Relaxed structures from a DFT study of N on O's site near the interface of SiO2 on the polar faces of Al0.25Ga0.75N

They can include metastable forms and reference structures, such as a clean host or a free molecule. Learned potentials proposed many of the starting structures, and made any amorphous part.

A periodic cell (Al20Ga59H6N76O72Si33, charge +1), relaxed in r2SCAN:
266
Lattice="11.4786 0 0 -0.4415 11.4701 0 0.8757 -0.6175 24.9292" pbc="T T T"
N 8.468 7.194 0.477
N 2.247 8.818 0.481
N 4.613 11.043 0.631
N 9.375 4.155 0.662
N 6.217 4.899 0.737
N 3.273 5.713 0.717
N 0.128 6.426 0.713
N 5.398 7.948 0.661
N 1.015 3.391 0.846
N 7.77 10.345 0.827
N 1.88 0.403 0.885
N 10.376 1.129 0.913
N 7.204 1.904 0.864
N 4.098 2.681 0.94
N 10.72 9.563 0.859
Ga 8.013 5.414 1.243
Ga 10.268 7.708 1.237
Ga 4.059 9.274 1.244
Ga 11.124 4.686 1.346
Ga 1.884 7.005 1.288
Ga 7.199 8.53 1.301
Al 1.014 10.058 1.322
Ga 6.79 0.091 1.382
Ga 3.731 0.84 1.354
Ga 9.001 2.391 1.389
Ga 2.763 3.976 1.434
Al 4.996 6.185 1.37
Al 9.466 10.86 1.445
Al 0.587 1.656 1.465
Ga 5.886 3.172 1.495
N 8.014 5.462 3.224
N 10.256 7.731 3.212
N 7.136 8.5 3.243
N 4.081 9.233 3.225
N 1.08 9.993 3.219
N 6.755 0.1 3.31
N 3.709 0.864 3.301
N 0.615 1.655 3.321
N 8.957 2.417 3.329
N 11.15 4.697 3.282
N 4.986 6.236 3.265
N 1.952 7.022 3.26
N 9.424 10.808 3.31
N 5.888 3.22 3.398
N 2.792 4.012 3.358
Ga 1.928 0.337 3.896
Ga 10.307 1.141 3.923
Ga 1.014 3.45 3.948
Ga 9.371 4.223 3.916
Al 6.299 4.993 3.911
Al 3.244 5.765 3.914
Ga 0.144 6.49 3.879
Ga 8.493 7.235 3.882
Al 5.405 8 3.87
Al 2.358 8.768 3.897
Ga 10.759 9.511 3.873
Ga 7.643 10.284 3.919
Ga 4.555 11.027 3.93
Ga 7.194 1.893 3.962
Ga 4.105 2.673 3.951
N 1.919 0.357 5.833
N 10.302 1.141 5.848
N 6.304 4.998 5.801
N 3.214 5.787 5.812
N 0.178 6.475 5.847
N 8.503 7.266 5.828
N 5.392 8.049 5.776
N 2.387 8.761 5.816
N 10.763 9.534 5.815
N 7.172 1.864 5.889
N 4.096 2.677 5.88
N 0.979 3.471 5.871
N 9.426 4.24 5.856
N 7.602 10.328 5.863
N 4.579 11.023 5.884
Ga 8.963 2.425 6.441
Al 11.167 4.725 6.446
Al 1.915 7.015 6.441
Ga 10.284 7.756 6.441
Ga 9.411 10.81 6.423
Al 6.746 0.112 6.471
Ga 3.687 0.867 6.471
Ga 0.597 1.652 6.46
Ga 5.882 3.215 6.481
Ga 2.764 3.992 6.454
Ga 8.059 5.484 6.502
Ga 4.993 6.27 6.509
Ga 7.156 8.523 6.488
Al 4.121 9.273 6.465
Ga 1.047 10.047 6.472
N 11.172 4.712 8.326
N 9.414 10.809 8.347
N 6.738 0.139 8.358
N 3.661 0.924 8.413
N 0.633 1.62 8.395
N 8.962 2.419 8.354
N 5.85 3.26 8.429
N 2.796 3.966 8.383
N 8.016 5.466 8.447
N 1.924 7.018 8.35
N 10.259 7.785 8.378
N 7.117 8.5 8.445
N 4.157 9.256 8.38
N 5.043 6.275 8.499
N 1.059 10.119 8.456
Ga 10.293 1.139 8.946
Al 4.1 2.715 8.923
Ga 0.113 6.503 8.947
Al 1.948 0.427 9.011
Ga 7.193 1.94 8.998
Ga 1.019 3.437 9.017
Ga 9.405 4.199 8.999
Ga 2.388 8.795 8.993
Ga 10.722 9.556 9.01
Ga 7.635 10.31 8.959
Ga 4.541 11.073 9.023
Al 6.306 4.982 9.127
Ga 3.258 5.726 9.055
Ga 8.502 7.254 9.079
Al 5.409 8.035 9.161
N 10.29 1.161 10.845
N 4.062 2.77 10.753
N 7.244 1.95 10.947
N 9.43 4.137 10.905
N 0.152 6.543 10.864
N 7.67 10.315 10.863
N 1.973 0.453 10.96
N 0.986 3.365 10.954
N 3.189 5.778 11.04
N 8.536 7.246 11.013
N 2.359 8.775 11.024
N 10.743 9.598 10.989
N 4.515 11.061 10.983
N 6.307 4.963 11.088
N 5.345 8.102 11.139
Al 1.86 7.007 11.27
Ga 1.047 10.126 11.323
Ga 6.772 0.143 11.457
Ga 3.808 1.039 11.499
Al 0.537 1.608 11.519
Al 9.006 2.408 11.525
Ga 5.804 3.117 11.538
Ga 11.189 4.718 11.497
Ga 9.393 10.877 11.48
Ga 2.737 3.931 11.648
Ga 7.22 8.548 11.616
Ga 8.156 5.425 11.656
Ga 10.304 7.77 11.727
Ga 4.974 6.248 11.819
Al 4.024 9.401 11.809
O 5.043 1.972 12.96
O 11.73 1.048 13.139
O 6.906 -0.159 13.209
O 9.277 2.158 13.219
H 2.787 3.793 13.164
O 11.41 5.169 13.236
H 10.534 7.915 13.234
O 8.713 5.217 13.361
O 7.619 8.874 13.37
O 3.401 9.772 13.445
O 4.981 6.034 13.642
O 9.12 11.056 13.561
Si 10.297 1.112 13.883
Si 7.563 10.382 13.898
Si 10.107 5.224 14.172
Si 5.173 2.253 14.567
O 6.297 3.447 14.694
O 3.417 7.674 14.911
Si 4.198 6.277 15.034
Si 3.32 9.269 15.005
O 3.703 2.624 15.117
O 10.079 6.54 15.149
O 10.224 3.995 15.209
O 3.031 5.153 15.254
O 5.647 0.973 15.392
O 10.597 1.411 15.436
O 7.114 10.485 15.433
O 1.16 3.156 15.696
Si 2.691 3.673 15.816
O 7.721 5.562 15.846
O 1.942 9.483 15.875
O 4.526 9.951 15.862
Si 11.068 2.886 15.986
Si 7.099 4.048 15.979
Si 5.7 11.05 16
Si 8.917 6.623 16.251
O 5.115 6.422 16.396
O 8.172 2.982 16.531
O 8.556 8.203 16.489
O 10.94 9.36 16.677
O 5.995 4.136 17.173
Si 1.005 9.207 17.176
Si 9.443 9.301 17.296
O 2.99 3.685 17.384
O 8.748 10.762 17.416
O 6.548 -0.094 17.541
O 10.581 2.918 17.549
Si 5.633 5.618 17.722
O 9.465 6.131 17.701
Si 8.993 2.884 17.935
O 1.191 7.761 17.957
Si 8.003 0.017 18.246
O 1.324 10.373 18.27
O 6.942 6.181 18.535
O 8.544 1.489 18.604
Si 3.188 4.428 18.777
O 4.435 5.463 18.787
Si 8.466 5.687 18.898
O 9.586 8.924 18.868
O 8.573 4.065 18.971
O 1.881 5.344 19.099
Si 1.462 6.896 19.328
O 4.978 0.692 19.701
O 3.542 3.179 19.743
N 7.116 10.711 19.72
Si 1.128 10.91 19.782
O 2.281 0.901 19.933
O 2.725 7.598 20.078
Si 3.705 1.65 20.195
O 4.564 9.566 20.175
Si 9.715 9.831 20.204
O 11.006 10.855 20.156
O 8.983 6.362 20.27
O 11.631 6.837 20.306
Si 5.453 10.917 20.293
O 8.302 10.646 20.604
Si 3.212 8.926 20.835
O 1.975 9.977 20.808
Si 10.212 7.079 21.045
O 10.016 8.67 21.282
O 4.124 1.87 21.756
O 5.926 -0.177 21.949
O 3.559 8.623 22.392
O 10.098 6.466 22.581
Si 5.21 1.17 22.669
O 6.086 8.648 23.104
O 11.453 4.252 23.248
O 8.748 4.035 23.336
O 5.312 4.108 23.251
O 2.733 4.699 23.336
O 1.448 7.286 23.287
O 6.419 1.881 23.424
O 10.223 1.887 23.37
O 7.396 6.269 23.381
O 1.634 0.875 23.498
O 4.699 6.56 23.513
O 8.688 8.366 23.548
O 8.135 -0.553 23.567
Ga 5.982 10.335 23.643
O 10.3 10.386 23.56
O 4.26 0.283 23.706
Ga 7.004 3.737 23.743
Ga 1.151 5.533 23.69
Si 8.948 6.786 23.669
Si 2.576 8.343 23.651
O 1.854 9.814 23.737
Si 10.188 3.435 23.773
Si 4.187 5.051 23.846
Si 6.134 7.242 23.813
Ga 11.338 0.594 23.868
Si 8.842 9.893 23.984
Si 2.719 -0.138 24.067
H 8.046 1.245 24.77
H 1.921 2.766 24.75
H 11.551 9.039 24.767
H 5.085 2.13 24.861

A periodic cell (Al20Ga59H6N76O72Si33, charge +1), relaxed in r2SCAN:
266
Lattice="11.4786 0 0 -0.4415 11.4701 0 0.8757 -0.6175 24.9292" pbc="T T T"
N 8.459 7.23 0.455
N 2.29 8.806 0.459
N 9.396 4.171 0.632
N 6.232 4.901 0.713
N 3.303 5.711 0.699
N 0.144 6.434 0.692
N 5.395 7.956 0.674
N 1.972 0.417 0.799
N 7.226 1.91 0.848
N 1.044 3.395 0.814
N 10.73 9.573 0.81
N 7.748 10.393 0.794
N 4.605 11.057 0.767
N 10.425 1.132 0.862
N 4.126 2.665 0.903
Ga 8.028 5.428 1.217
Ga 10.278 7.716 1.21
Al 1.044 10.061 1.247
Ga 11.148 4.689 1.326
Ga 1.906 7.004 1.273
Ga 7.199 8.561 1.291
Ga 4.063 9.264 1.294
Ga 6.803 0.116 1.431
Ga 3.749 0.859 1.431
Al 0.64 1.648 1.41
Ga 9.039 2.395 1.35
Ga 2.797 3.971 1.404
Al 5.018 6.186 1.364
Al 9.472 10.871 1.392
Ga 5.907 3.179 1.481
N 8.033 5.461 3.206
N 1.969 7.016 3.248
N 10.272 7.729 3.188
N 7.151 8.508 3.236
N 1.1 9.997 3.17
N 6.775 0.106 3.343
N 3.722 0.871 3.346
N 0.644 1.643 3.277
N 8.981 2.412 3.299
N 2.817 4.004 3.336
N 11.172 4.689 3.264
N 5.007 6.231 3.262
N 4.096 9.226 3.26
N 9.438 10.808 3.269
N 5.908 3.217 3.387
Ga 10.777 9.513 3.84
Ga 1.936 0.328 3.898
Ga 10.332 1.136 3.897
Ga 1.038 3.438 3.929
Ga 9.391 4.217 3.9
Al 6.321 4.989 3.908
Al 3.263 5.757 3.906
Ga 0.159 6.484 3.863
Ga 8.51 7.234 3.87
Al 5.425 7.992 3.879
Al 2.364 8.764 3.891
Ga 7.669 10.284 3.923
Ga 7.221 1.901 3.968
Ga 4.127 2.681 3.968
Ga 4.574 11.023 3.954
N 1.933 0.345 5.832
N 10.32 1.13 5.829
N 9.442 4.226 5.846
N 6.323 4.983 5.802
N 3.232 5.769 5.807
N 0.19 6.461 5.833
N 8.519 7.254 5.82
N 5.412 8.034 5.783
N 2.396 8.749 5.812
N 10.776 9.524 5.791
N 7.192 1.858 5.895
N 4.117 2.669 5.892
N 1 3.456 5.858
N 7.622 10.318 5.867
N 4.596 11.014 5.901
Ga 8.984 2.412 6.446
Al 11.183 4.708 6.439
Al 1.927 6.995 6.43
Ga 10.3 7.747 6.434
Ga 9.431 10.799 6.424
Al 6.766 0.103 6.481
Ga 3.7 0.858 6.483
Ga 0.611 1.64 6.462
Ga 5.901 3.204 6.501
Ga 2.781 3.976 6.466
Ga 8.078 5.471 6.504
Ga 5.011 6.253 6.513
Ga 7.177 8.511 6.493
Al 4.136 9.258 6.466
Ga 1.054 10.035 6.467
N 11.186 4.686 8.322
N 1.935 6.984 8.336
N 6.756 0.122 8.37
N 3.675 0.905 8.428
N 0.647 1.599 8.399
N 8.977 2.397 8.362
N 2.816 3.936 8.398
N 10.273 7.767 8.376
N 4.173 9.235 8.379
N 1.067 10.101 8.444
N 9.431 10.79 8.351
N 5.865 3.238 8.45
N 8.03 5.446 8.455
N 5.06 6.25 8.505
N 7.135 8.484 8.451
Ga 0.124 6.478 8.945
Al 1.961 0.402 9.021
Ga 10.309 1.118 8.961
Ga 7.209 1.919 9.025
Al 4.119 2.689 8.961
Ga 1.034 3.414 9.029
Ga 9.42 4.177 9.008
Ga 2.393 8.768 8.965
Ga 10.739 9.537 9.021
Ga 7.653 10.292 8.976
Ga 4.557 11.052 9.032
Al 6.32 4.957 9.15
Ga 3.273 5.701 9.059
Ga 8.515 7.236 9.091
Al 5.426 8.012 9.162
N 4.089 2.729 10.802
N 10.307 1.134 10.861
N 9.44 4.11 10.915
N 0.159 6.508 10.866
N 7.686 10.293 10.884
N 1.988 0.418 10.973
N 7.257 1.919 10.978
N 1.004 3.335 10.967
N 3.2 5.744 11.046
N 8.544 7.225 11.028
N 2.361 8.73 10.956
N 10.763 9.572 11.004
N 4.532 11.028 10.998
N 6.315 4.929 11.118
N 5.358 8.073 11.141
Al 1.87 6.974 11.254
Ga 1.076 10.086 11.348
Ga 6.787 0.11 11.494
Ga 3.82 0.996 11.538
Al 0.554 1.578 11.539
Al 9.024 2.381 11.548
Ga 11.201 4.686 11.51
Ga 9.412 10.851 11.507
Ga 5.821 3.075 11.607
Ga 7.23 8.53 11.646
Ga 2.751 3.901 11.676
Ga 8.167 5.4 11.674
Ga 10.318 7.741 11.737
Ga 4.979 6.222 11.833
Al 4.007 9.351 11.758
O 5.066 1.911 13.058
O 11.751 1.032 13.165
O 9.305 2.139 13.24
H 2.806 3.765 13.195
H 10.548 7.877 13.245
O 6.921 -0.161 13.255
O 11.411 5.119 13.253
O 3.21 9.677 13.328
O 8.718 5.193 13.38
O 7.62 8.876 13.402
O 9.142 11.043 13.585
O 4.952 6.051 13.661
Si 10.322 1.096 13.917
Si 7.584 10.382 13.946
Si 10.111 5.178 14.194
Si 5.225 2.151 14.685
O 6.366 3.331 14.8
O 3.243 7.593 14.897
Si 3.238 9.201 14.897
Si 4.151 6.262 15.05
O 3.754 2.547 15.235
O 10.219 3.944 15.23
O 10.102 6.488 15.177
O 3.067 5.072 15.31
O 10.616 1.39 15.475
O 4.614 9.779 15.496
O 7.176 10.512 15.494
O 5.686 0.894 15.592
O 1.188 3.115 15.739
Si 2.727 3.604 15.9
O 7.757 5.497 15.902
O 1.981 9.616 15.863
Si 11.09 2.866 16.025
Si 5.675 10.868 16.006
Si 7.125 3.985 16.088
Si 8.944 6.591 16.281
O 5.088 6.451 16.397
O 8.632 8.193 16.48
O 10.938 9.6 16.557
O 8.165 2.92 16.722
Si 0.979 9.43 17.134
O 5.958 4.149 17.209
Si 9.494 9.331 17.262
O 2.982 3.651 17.486
O 8.682 10.719 17.514
O 10.633 2.948 17.591
O 5.638 10.539 17.615
Si 5.595 5.64 17.729
O 9.462 6.119 17.745
O 1.07 7.982 17.903
Si 9.073 2.878 18.075
O 1.311 10.59 18.251
O 6.918 6.178 18.544
N 6.677 -0.118 18.657
Si 8.394 -0.037 18.775
Si 3.056 4.586 18.783
O 4.386 5.514 18.792
O 9.853 8.867 18.78
O 8.835 1.505 18.884
O 1.783 5.578 18.873
Si 8.441 5.694 18.928
O 8.599 4.081 19.064
Si 1.355 7.09 19.239
O 4.34 1.033 19.414
Si 1.499 -0.376 19.779
Si 5.426 -0.116 19.818
O 3.122 3.509 19.986
O 2.609 7.8 19.988
O 4.351 9.867 20.001
O 1.875 1.177 20.073
Si 9.797 9.805 20.11
O 8.422 10.651 20.131
O 10.986 10.893 20.157
Si 3.291 1.943 20.278
O 8.922 6.404 20.293
O 11.575 6.928 20.277
Si 3.128 9.113 20.75
O 1.928 10.205 20.828
Si 10.163 7.122 21.038
O 5.987 0.324 21.308
O 9.92 8.707 21.27
O 3.939 1.958 21.793
O 3.557 8.682 22.26
Si 5.232 1.246 22.409
O 10.068 6.529 22.583
O 5.366 4.218 23.178
O 11.442 4.307 23.198
O 1.541 7.249 23.227
O 5.958 8.744 23.211
O 10.313 1.909 23.34
O 8.75 4.016 23.307
O 2.754 4.654 23.349
O 4.465 0.038 23.418
O 1.748 0.813 23.431
O 6.333 1.912 23.357
O 7.355 6.336 23.366
O 7.965 -0.524 23.518
O 4.636 6.622 23.517
O 8.611 8.429 23.532
O 10.187 10.468 23.504
Si 2.678 8.298 23.577
Si 10.208 3.454 23.739
Ga 7.008 3.735 23.713
Ga 1.183 5.525 23.671
Si 8.908 6.856 23.656
O 1.917 9.756 23.743
Ga 11.42 0.594 23.812
Si 4.202 5.07 23.827
Si 6.089 7.296 23.828
Ga 5.805 10.415 23.804
Si 8.734 9.971 23.939
Si 2.853 -0.199 23.97
H 1.964 2.792 24.718
H 11.562 9.026 24.717
H 8.051 1.225 24.755
H 5.134 2.058 24.817

A periodic cell (Al20Ga59H6N76O72Si33, charge +1), relaxed in r2SCAN:
266
Lattice="11.4786 0 0 -0.4415 11.4701 0 0.8757 -0.6175 24.9292" pbc="T T T"
N 8.463 7.218 0.461
N 2.281 8.799 0.465
N 9.395 4.162 0.632
N 6.232 4.893 0.709
N 3.298 5.704 0.703
N 0.142 6.424 0.697
N 5.399 7.95 0.67
N 4.612 11.045 0.743
N 1.964 0.407 0.813
N 7.226 1.902 0.844
N 1.042 3.389 0.817
N 10.731 9.566 0.821
N 7.756 10.38 0.796
N 10.423 1.124 0.867
N 4.126 2.659 0.895
Ga 8.027 5.419 1.217
Ga 10.279 7.71 1.216
Ga 11.145 4.682 1.329
Ga 1.903 6.995 1.277
Ga 7.201 8.552 1.291
Ga 4.065 9.258 1.284
Al 1.04 10.056 1.265
Ga 6.804 0.106 1.419
Ga 3.754 0.849 1.416
Al 0.637 1.644 1.416
Ga 9.037 2.388 1.35
Ga 2.796 3.964 1.406
Al 5.018 6.18 1.36
Al 9.474 10.865 1.4
Ga 5.906 3.172 1.477
N 8.033 5.464 3.204
N 1.969 7.021 3.249
N 10.274 7.733 3.193
N 7.152 8.51 3.236
N 1.099 9.999 3.18
N 6.776 0.107 3.334
N 3.724 0.872 3.336
N 0.644 1.647 3.281
N 8.982 2.416 3.297
N 2.817 4.008 3.335
N 11.172 4.694 3.265
N 5.007 6.235 3.258
N 4.096 9.229 3.252
N 9.44 10.81 3.275
N 5.908 3.22 3.382
Ga 10.777 9.517 3.848
Ga 1.938 0.332 3.897
Ga 10.332 1.141 3.897
Ga 1.036 3.443 3.927
Ga 9.39 4.222 3.898
Al 6.321 4.995 3.902
Al 3.263 5.764 3.903
Ga 0.16 6.49 3.867
Ga 8.51 7.238 3.87
Al 5.425 7.998 3.876
Al 2.367 8.769 3.894
Ga 7.668 10.287 3.921
Ga 4.575 11.026 3.947
Ga 7.221 1.903 3.96
Ga 4.128 2.683 3.96
N 1.934 0.357 5.832
N 10.322 1.142 5.827
N 9.443 4.241 5.842
N 6.324 5 5.794
N 3.231 5.789 5.803
N 0.193 6.477 5.837
N 8.521 7.269 5.819
N 5.413 8.05 5.78
N 2.4 8.765 5.814
N 10.78 9.537 5.798
N 7.194 1.869 5.886
N 4.117 2.682 5.885
N 0.997 3.471 5.854
N 7.623 10.331 5.863
N 4.598 11.025 5.895
Ga 8.986 2.427 6.438
Al 11.184 4.726 6.438
Al 1.929 7.016 6.437
Ga 10.301 7.76 6.437
Ga 9.432 10.813 6.421
Al 6.768 0.116 6.476
Ga 3.703 0.869 6.473
Ga 0.612 1.655 6.456
Ga 5.904 3.219 6.484
Ga 2.779 3.995 6.451
Ga 8.08 5.487 6.499
Ga 5.011 6.27 6.508
Ga 7.177 8.526 6.492
Al 4.137 9.273 6.47
Ga 1.059 10.048 6.474
N 11.188 4.715 8.32
N 1.939 7.022 8.349
N 9.432 10.813 8.347
N 6.759 0.143 8.362
N 3.678 0.926 8.415
N 0.648 1.623 8.392
N 8.982 2.422 8.351
N 5.87 3.265 8.43
N 2.81 3.971 8.378
N 8.035 5.472 8.447
N 10.274 7.789 8.378
N 7.136 8.506 8.449
N 4.175 9.259 8.387
N 5.059 6.279 8.497
N 1.073 10.122 8.458
Al 4.115 2.721 8.919
Al 1.964 0.432 9.014
Ga 10.31 1.141 8.954
Ga 7.214 1.944 9.005
Ga 1.034 3.44 9.02
Ga 9.421 4.202 9.002
Ga 0.129 6.505 8.951
Ga 2.404 8.8 8.998
Ga 10.736 9.56 9.019
Ga 7.655 10.313 8.974
Ga 4.562 11.078 9.032
Al 6.322 4.988 9.13
Ga 3.273 5.73 9.055
Ga 8.517 7.261 9.092
Al 5.429 8.038 9.169
N 4.074 2.779 10.746
N 10.306 1.162 10.853
N 9.442 4.141 10.908
N 0.168 6.544 10.873
N 7.688 10.319 10.881
N 1.99 0.458 10.963
N 7.261 1.957 10.952
N 0.999 3.367 10.956
N 3.203 5.785 11.037
N 8.548 7.257 11.03
N 2.377 8.783 11.031
N 10.758 9.601 11
N 4.538 11.069 10.996
N 6.318 4.973 11.091
N 5.367 8.105 11.147
Al 1.877 7.014 11.274
Ga 1.063 10.133 11.33
Ga 6.795 0.151 11.482
Ga 3.827 1.051 11.501
Al 0.552 1.61 11.532
Al 9.024 2.41 11.539
Ga 5.817 3.127 11.536
Ga 11.201 4.717 11.506
Ga 9.408 10.881 11.509
Ga 2.752 3.937 11.649
Ga 8.167 5.429 11.662
Ga 10.321 7.771 11.74
Ga 7.235 8.562 11.656
Ga 4.983 6.254 11.828
Al 4.05 9.402 11.816
O 5.045 2.013 12.955
O 6.959 -0.105 13.238
O 11.749 1.039 13.15
O 9.308 2.153 13.229
H 2.797 3.813 13.167
H 10.543 7.908 13.249
O 11.397 5.137 13.253
O 8.701 5.215 13.372
O 7.588 8.908 13.422
O 3.467 9.751 13.462
O 9.142 11.053 13.603
O 4.95 6.039 13.652
Si 10.321 1.108 13.909
Si 7.569 10.415 13.965
Si 10.092 5.193 14.188
Si 5.162 2.234 14.574
O 6.335 3.364 14.776
O 3.359 7.655 14.948
Si 3.359 9.256 15.022
O 3.701 2.636 15.126
Si 4.179 6.275 15.055
O 10.187 3.956 15.221
O 10.087 6.497 15.178
O 5.519 0.859 15.284
O 3.027 5.147 15.308
O 10.622 1.404 15.463
O 7.125 10.551 15.513
O 1.156 3.174 15.726
Si 2.694 3.663 15.858
O 7.748 5.492 15.902
O 1.997 9.593 15.872
O 4.609 9.833 15.891
Si 11.067 2.885 16.015
Si 5.665 11.048 16.03
Si 7.112 3.98 16.071
Si 8.933 6.582 16.288
O 5.125 6.414 16.397
O 8.622 8.183 16.501
O 10.969 9.517 16.557
O 8.158 2.905 16.67
Si 1.007 9.359 17.139
O 5.97 4.119 17.221
Si 9.525 9.297 17.27
O 3.006 3.642 17.433
O 6.238 0.265 17.517
O 8.759 10.709 17.516
O 10.607 2.939 17.581
Si 5.605 5.61 17.737
O 9.456 6.097 17.748
O 1.115 7.908 17.912
Si 9.04 2.849 18.039
O 1.327 10.513 18.263
O 6.916 6.16 18.557
N 6.733 -0.393 18.716
Si 8.422 -0.095 18.782
O 8.767 1.472 18.825
Si 3.081 4.527 18.761
O 4.383 5.493 18.784
O 9.883 8.831 18.79
O 1.784 5.484 18.897
Si 8.435 5.662 18.929
O 8.572 4.046 19.041
Si 1.355 7.001 19.249
O 4.443 0.889 19.448
Si 1.531 -0.444 19.785
Si 5.471 -0.302 19.877
O 3.215 3.406 19.915
O 1.953 1.1 20.048
O 2.59 7.686 20.049
O 4.357 9.699 20.006
Si 9.83 9.765 20.121
O 8.456 10.618 20.145
Si 3.378 1.849 20.243
O 11.015 10.858 20.175
O 8.914 6.359 20.301
O 11.56 6.848 20.266
Si 3.116 9.007 20.783
O 1.944 10.126 20.836
Si 10.162 7.07 21.04
O 9.947 8.66 21.274
O 5.965 0.107 21.412
O 4.001 1.908 21.762
O 3.549 8.634 22.303
Si 5.249 1.17 22.426
O 10.071 6.489 22.588
O 5.349 4.157 23.206
O 11.448 4.28 23.202
O 5.98 8.715 23.186
O 6.367 1.865 23.329
O 10.304 1.89 23.345
O 8.749 3.994 23.305
O 2.751 4.657 23.346
O 1.501 7.249 23.252
O 1.744 0.816 23.44
O 7.367 6.313 23.37
O 7.994 -0.545 23.518
O 4.441 0.036 23.463
O 4.662 6.586 23.513
O 8.631 8.408 23.532
O 10.211 10.445 23.509
Si 2.641 8.293 23.607
Si 10.207 3.437 23.741
Ga 7.009 3.704 23.708
Ga 1.175 5.514 23.676
Si 8.918 6.834 23.661
O 1.894 9.757 23.747
Ga 11.419 0.583 23.817
Si 4.203 5.049 23.832
Si 6.101 7.276 23.823
Ga 5.832 10.387 23.772
Si 8.757 9.948 23.942
Si 2.839 -0.203 23.986
H 1.959 2.783 24.721
H 11.562 9.023 24.728
H 8.054 1.219 24.75
H 5.122 2.058 24.809
